Compound; Case; Functional; Remark; Result
clean TiN(100); "reaction [C4H9S]* + LaCp3 → C5H5* + [C4H9S]La(C5H5)2 (LaCp3 = tris(cyclopentadienyl)lanthanum) at a full inhibitor layer of butanethiol (bound by BuSH → C4H9S* + ½ H2; 5.6 per nm²), less one molecule per cell,, at a gas pressure of 10 Pa, in a 1.78 nm² simulation cell"; transition-state theory on r2SCAN+rVV10; "not checked against measurements; from a constrained structure, not a true saddle; in the adsorbed product the ligand only bridges to the surface; other bonds change too; the reference layer relaxed to a lower form; the separated products may be too high; the top may be a constrained point on the way into the layer; with estimated vibrations"; "lg(r_net / s⁻¹) per site, competing pathways excluded, T = 150 °C -11.8; lg(r_net / s⁻¹) per site, competing pathways excluded, T = 250 °C -9.8; lg(r_net / s⁻¹) per site, competing pathways excluded, T = 350 °C -8.4"
a-HfO2 with a surface OH coverage of 6.7 per nm²; "reaction O-H* + Hf(NMe2)4 → O-Hf(NMe2)3* + HNMe2 (Hf(NMe2)4 = tetrakis(dimethylamido)hafnium) at a full inhibitor layer of bis(dimethylamino)dimethylsilane (bound by SiMe2(NMe2)2 + H* → SiC4H12N* + C2H7N; 1.7 per nm²), at a gas pressure of 10 Pa, in a 1.19 nm² simulation cell"; transition-state theory on rev-vdW-DF2//r2SCAN+rVV10; "not checked against measurements; from a constrained structure, not a true saddle; includes a rearrangement of the surface; one patch of a glass that a learned potential made; the top may be a constrained point on the way into the layer; with estimated vibrations"; "Arrhenius activation energy of the surface reaction starting from the adsorbed state at 250 °C 1.20 eV; log k (base 10, k in s⁻¹) for the surface reaction from the adsorbed state at 250 °C -3.3; log10 of the backward rate constant (s⁻¹) at 250 °C 3.5; log10 of the reaction probability per surface collision at 250 °C -16.3"
amorphous Si3N4 with 4.3 NH2 and 4.3 NH per nm², carrying the product of N-H* + MoO2(acac)2 → N-MoO2(acac)* + Hacac; reaction MoO2(acac)* + H2 → MoHO2* + Hacac, at a gas pressure of 10 Pa, in a 2.33 nm² simulation cell; transition-state theory on HSE06-D3(BJ)//r2SCAN+rVV10; "not checked against measurements; its edge-sharing tetrahedra may be unusually reactive; one patch of a glass that a learned potential made; the precursor's own reaction is doubtful; the reference surface relaxed to a lower form; the slab has a lower form"; "lg(r_net / s⁻¹) per site, competing pathways excluded, T = 150 °C -13.8; lg(r_net / s⁻¹) per site, competing pathways excluded, T = 250 °C -10.6; lg(r_net / s⁻¹) per site, competing pathways excluded, T = 350 °C -8.5; lg(r_net / s⁻¹) per site, competing pathways excluded, T = 450 °C -6.9"
methylated amorphous SiO2 (a model of SiOCH), with 2.8 Si-CH3 and 1.4 OH per nm², carrying the product of O-H* + Mo(NMe2)4 → O-Mo(NMe2)3* + HNMe2; H2 adsorbed, A = 1.45 nm² per cell; r2SCAN+rVV10; "a bond of the adsorbed molecule is much longer than in the gas; one patch of a glass that a learned potential made; the slab may have a lower form"; "d(H_ads–Mo_surf), shortest 1.73 Å; maximum H–H bond elongation in the adsorbed molecule relative to the free molecule 28 %; total Bader charge of the adsorbed molecule -0.19 e"